Simulation summary

r²SCAN run on orthorhombic ordered In0.25Ga0.75N [Pmc21] finished: net moment = 0.00 μB per atom
r²SCAN run on tetragonal In2Tl2K2RbI7 [I4/mmm] finished: net moment = 0.00 μB per atom
r²SCAN run on triclinic CdLi6Ge3Te2Se4S4 [P1] finished: net moment = 0.00 μB per atom
r²SCAN run on rhombohedral Zr4CN3 [R-3m] finished: net moment = 0.00 μB per atom
r²SCAN+rVV10 run on rhombohedral Th2C [R-3m] finished: net moment = 0.05 μB per atom
r²SCAN+rVV10 run on orthorhombic AlIn2PtPd4 [Pbam] finished: net moment = 0.00 μB per atom
r²SCAN run on orthorhombic Ga3CuNd2 [Imm2] (remark: 4f moments left out) finished: net moment = 0.00 μB per atom
r²SCAN run on hexagonal ReUB4 [P-6m2] finished: net moment = 0.28 μB per atom
r²SCAN run on RbBa2Pt8 [R3m] finished: net moment = 0.00 μB per atom
r²SCAN+rVV10 run on HgGa2S3Cl2 [Amm2] finished: net moment = 0.00 μB per atom
r²SCAN run on CaY3CuAu3Si4 [C2/m] finished: net moment = 0.00 μB per atom
r²SCAN+rVV10 run on tetragonal Cd2Hg2MgSe5 [I-4m2] finished: net moment = 0.00 μB per atom
SCAN run on tetragonal MnLaSi3 [I4mm] finished: net moment = 0.00 μB per atom
r²SCAN+U run on triclinic La7Ni8InO32 [P1] (remark: the magnetic order is undecided) finished: net moment = 0.08 μB per atom
r²SCAN run on hexagonal Ga3Hf5 [P63/mcm] finished: net moment = 0.10 μB per atom
r²SCAN+rVV10 run on tetragonal ThAc2 [I4/mmm] finished: net moment = 0.00 μB per atom
HSE06 run on triclinic InBe8Zn3Te12 [P1] finished: net moment = 0.00 μB per atom
r²SCAN+U run on La2MgNiO6 [R-3] finished: net moment = 0.00 μB per atom
r²SCAN+rVV10 run on orthorhombic Sr4SiTeSe [Pnma] finished: net moment = 0.00 μB per atom
r²SCAN run on trigonal GaMgS2Cl [P-3m1] finished: net moment = 0.00 μB per atom
r²SCAN+rVV10 run on NaMg2AlTe4 [Pc] finished: net moment = 0.00 μB per atom
r²SCAN run on orthorhombic CsKGa2O7B2 [C2221] finished: net moment = 0.00 μB per atom
HSE06 run on tetragonal Hf2Al2Ca3SiO12 [I41/acd] finished: net moment = 0.00 μB per atom
r²SCAN run on tetragonal holmium pyrogermanate [P41212] (remark: 4f moments left out) finished: net moment = 0.00 μB per atom